Simulation summary

| formula | symmetry | functional | volume [Å³/atom] |
|---|---|---|---|
| CaSnNbN₃ | Cc | r2SCAN meta-GGA | 17 |